Calculated properties

$\mathrm{Te_{Ge}}$ in Ge (q = +1, spin S = 1/2) was studied in r²SCAN (remark: sensitive to a small gap between the defect's levels), where its Te self-force constant along the softest principal axis equals 7.3 eV/Å², its on-site force constant of Te along the intermediate principal axis equals 7.3 eV/Å² and its on-site force constant of Te along the stiffest direction equals 7.6 eV/Å².